Computed values

compound; space group; theory; calculated VBM–CBM gap [eV]; experiment
beta-Ga2Se3; Cc; r2SCAN0; 3.1; band gap = 1.98 eV (β, 300 K, indirect, optical absorption)
CsSCN; Pnma; r2SCANh; 5.5; -
SnTl2S3; C2/m; MS2; 1.0; band gap = 1.44 eV (monoclinic)
AgAsSe2; R-3m; HSE06+D3; 0.3; AgAsSe2 (rocksalt (B1), Fm-3m): band gap = 0.9 eV